Crystal  Symmetry  Functional  Result
orthorhombic CeSn$_{7}$O$_{16}$  Fmmm  HSE  calculated band gap with spin-orbit coupling 3.23 eV; density 6.82 g/cm³; energy above competing phases 55 meV/atom
Sn4Ge4SeS7  P21  HSE  calculated band gap with spin-orbit coupling 1.06 eV